compound, space group, case, functional, remark, E_surf [J/m^2]
trigonal yttrium scandium nitride YSc₂N₃, #164, "(10-10) slab, 8.4 Å film", PET-OMat-S (machine-learned potential), -, 2.66
trigonal yttrium scandium indium nitride YScInN₃, #156, "(11-20) slab, 8.3 Å film", PBEsol, -, 2.21
GeSiN2O, Cm, "(010) surface, 4.5 Å film", r2SCAN+rVV10, -, 2.39
trigonal ordered W₀.₅Mo₀.₅N, #156, "(11-20) slab, 4.4 Å film", PBEsol, -, 1.63
monoclinic CN₂Ti₃, #15, "(010) slab, 9.0 Å film", PBEsol, -, 3.57
cubic actinium hydride AcH₂, #225, "(111) slab, 10.1 Å film", r²SCAN, -, 0.61
rock-salt BiLu, -, "(001) slab, 6.2 Å film", PBE, -, 0.45
TaNb3N4, P-6m2, "(11-20) surface, 4.5 Å film", PBE, -, 2.43
trigonal ordered AlP₀.₅As₀.₅, #156, "(11-20) slab, 11.9 Å film", r²SCAN, doubtful: it includes the strain energy of another functional's geometry, 0.84
tetragonal lanthanum bismuth antimonide La₄BiSb, #107, "(100) slab, 7.0 Å film", PBE, -, 0.77
rhombohedral indium copper oxide InCu₃O₂, #166, "(0001) slab, 9.7 Å film", PBEsol, -, 0.17
C54-Si₂Ti, -, "(100) slab, 9.5 Å film", CHGNet 0.3.0 (machine-learned potential), -, 1.14